First-principles data

CuAu-I ordered InGaAs2, H_i–S_As complex, alternating In and Ga (001) layers (actual alloy largely disordered), q = 0, point group Cs; RPBE at r²SCAN's lattice; d(H–Ga) at the defect (64-atom host supercell, 1 k-point): 1.630 Å; d(S–Ga) at the defect (64-atom host supercell, 1 k-point): 2.383 Å